Calculated properties

| crystal | space group | system | method | unit-cell edge length a [angstrom] | cell length b [angstrom] | cell parameter along the c axis [angstrom] | average bond length at the dopant site (6 nearest neighbors) [angstrom] | relative change in volume per atom [%] |
|---|---|---|---|---|---|---|---|---|
| IrN2 | P21/c | Be substituting for Ir, 1 in 12 | r2SCAN | 4.838 | 4.865 | 4.867 | 2.077 | -0.934 |